Calculated properties

With r2SCAN meta-GGA, we obtain for a (001)-oriented surface of IrNb (P4/mmm) (top layer a half layer of Ir, then Nb) a tensile surface stress averaged over directions of 2.0 N/m.